Calculated properties

Formula  Space group  Case  Method  Remark  Surface energy [J/m2]
Na₈SrZnW₂N₈  P1, no. 1  (010) surface plane  DFT (r2SCAN)  -  0.40
Hf(CN₂)₂  P2₁/c, no. 14  (100) surface plane  DFT (r2SCAN)  -  0.46
LaTe3  Cmcm  (010) surface  r2SCAN+rVV10  -  0.18
Cs₁₃Pd₅C₁₂  R3̄, no. 148  (112̄0) surface plane  DFT (r2SCAN)  -  0.13
SrAl₂ThO₆  P4/nbm, no. 125  (111) surface plane  DFT (r2SCAN)  -  1.52
RaLaTi₂O₆  Pm3̄m, no. 221  (211) surface plane  r2SCAN+rVV10  -  1.53
HfW₂B₃  Cmcm, no. 63  (041) surface plane  DFT (r2SCAN)  -  3.26
Mg₄Sc₅In₃S₁₆  R3̄m, no. 166  (101̄7) surface plane  r2SCAN+rVV10  may be polar  0.91
Sc₁₅VRu₈OsPt₇  Cm, no. 8  (110) surface plane  DFT (r2SCAN)  -  2.02
Hf₃ZrO₈  I4̄2m, no. 121  (114) surface plane  DFT (r2SCAN)  -  1.33
Ir₉HgSn₈Bi₂  R3̄m, no. 166  (0001) surface plane  DFT (r2SCAN)  -  0.28
SrMg₂N₂  P3̄m1, no. 164  (0001) surface plane  DFT (r2SCAN)  -  1.06